{"formula": "niobium tungsten molybdenum boride (NbW2MoB4)", "sg": "Amm2", "xc": "r²SCAN", "elastic constant (C11) [GPa]": 578, "elastic constant (C12) [GPa]": 204, "elastic constant (C13) [GPa]": 217, "elastic constant (C22) [GPa]": 554, "elastic constant (C23) [GPa]": 212, "elastic constant (C33) [GPa]": 552}
{"formula": "KC4N3", "sg": "P-1", "xc": "r²SCAN", "elastic constant (C45) [GPa]": -0.4, "elastic constant (C46) [GPa]": -2.2, "elastic constant (C56) [GPa]": -0.6}
{"formula": "Ni2SiO4", "sg": "Pnma", "xc": "r2SCAN+U", "elastic constant (C11) [GPa]": 233, "elastic constant (C12) [GPa]": 105, "elastic constant (C13) [GPa]": 109, "elastic constant (C22) [GPa]": 253, "elastic constant (C23) [GPa]": 112, "elastic constant (C33) [GPa]": 338}
{"formula": "Ga2(SeO4)3", "sg": "R-3", "xc": "r²SCAN", "elastic constant (C15) [GPa]": 2.6}